Calculated properties

compound	space group	case	functional	remark	density of states within about 0.2 eV of the Fermi energy [states/eV per atom]
Pt$_{7}$Al	Fm-3m	+3% strain along [111], no Poisson relaxation	r2SCAN+SOC	doubtful: the average over energy may be far from the value at the Fermi level itself, and can even change the other way	0.973